{"formula": "α-cristobalite SiO2(101) with 4.9 single silanols per nm²", "case": "N atom (in a molecule with no bond to the surface; bonded to 2 H and N; accepting an H bond from O, donating an H bond to O) of intact adsorbed Me2NNH2, coverage 0.61 per nm²", "xc": "r²SCAN+rVV10", "bond length N-H [Å]": 1.02, "bond length N-N [Å]": 1.43, "hydrogen-bond length from H to its acceptor (accepted from O) [Å]": 1.74, "hydrogen-bond length from H to its acceptor (donated to O) [Å]": 2.23, "height above the adsorbate-free surface's top heavy atom [Å]": 1.5}